DFT results

Crystal & Symmetry & Method & Result \\
\hline
tetragonal KGa₂Ge₂ & I4/mmm & r2SCAN+rVV10 & heat of formation -0.15 eV atom⁻¹ \\
cubic NaSrHg₂ & Fm3̄m & GGA-PBEsol & volume per atom 27.5 A^3/atom \\